Computed values

Calculations on Al₃NiY₃ (P1̄, no. 2) with TASK yield a D(E) averaged from about 0.4 eV below to about 0.4 eV above EF of 0.668 states/eV per atom.

Calculations on the (101̄1) AgAu₂Sn₄ surface (R3̄m, no. 166) (11.6 Å thick) with r²SCAN-L yield a D(E) averaged from about 0.2 eV below to about 0.2 eV above EF of 0.435 states/eV per atom.

With GAM, we obtain for InPdSr (P6̄2m, no. 189) a theoretical electronic band gap of 0.00 eV.

Calculations on a neutral manganese monovacancy (v_Mn) in MnV₃ (Pm3̄n, no. 223) (V-rich environment, 32 atoms per supercell) with vdW-DF3-opt2 yield a formation energy of 2.70 eV.

With AM05, we obtain for Sc2Te3 (R-3c) a harmonic average of the effective mass of holes over crystal directions of 0.148 m_e.

Calculations on a neutral As vacancy in La2AsSe (R-3m) (28-atom cell) with r2SCAN yield a D(E) averaged from about 0.4 eV below to about 0.4 eV above EF of 0.476 states/eV per atom.

With r²SCAN+D3(BJ), we obtain for the (112̄0) Mg₂Pd₃Sb surface (P3̄m1, no. 164) (4.5 Å thick) (remark: doubtful) a D(E) averaged from about 0.2 eV below to about 0.2 eV above EF of 0.307 states/eV per atom.

With PBEsol, we obtain for a neutral Zr-on-Ir antisite in Zr4IrGa (I422) (24-atom cell, from the pure elements) a formation energy of 2.45 eV.

Calculations on a thin film exposing the (001) face of Nb₃Ti₃Zr (thickness: approx. 15 Å, indexing: ordered cell, substitution: Ta for outermost Zr) with HSE06 yield a theoretical electronic band gap of 0.00 eV.

Calculations on a copper substitutional on cadmium (Cu_Cd) (site 1 of 3) in ordered CdS₀.₆Se₀.₄ (C2, no. 5) (1-in-15 replacement) with r2SCAN yield a cell spin magnetic moment of 1 μB and a maximum spin magnetic moment on a single atom of 0.380 μB.

With PBEsol, we obtain for a neutral Mn-on-Mo antisite in MoMn2Al (Fm-3m) (32-atom cell, from the pure elements) a formation energy of 0.48 eV.

Calculations on a neutral C vacancy in Al2CO (P-4m2) (32-atom cell, from the pure elements) with PBEsol+D3 (remark: doubtful: it includes the strain energy of another functional's geometry) yield a formation energy of 2.28 eV.

Calculations on a cadmium substitutional on gallium (Cd_Ga) (site 1 of 2) in Cu₁₁Ga₃ (Pm, no. 6) (1-in-6 replacement) with HSE06 yield a substitutional energy of 0.65 eV.

With MS-B86bl, we obtain for the (100) Sb₂SnSr₂ surface (P4/mbm, no. 127) (12.3 Å thick) (remark: doubtful: it includes the strain energy of another functional's geometry) a surface energy γ of 0.38 J m-2.

With HSE06, we obtain for the (112̄0) ordered Zr₀.₅Ti₀.₅B₂ surface (P6/mmm, no. 191) (6.2 Å thick) a D(E) averaged from about 0.2 eV below to about 0.2 eV above EF of 0.281 states/eV per atom.

Calculations on AuB₂Zr₂ (Cmmm, no. 65) with r2SCAN yield a D(E) averaged from about 0.2 eV below to about 0.2 eV above EF of 0.467 states/eV per atom.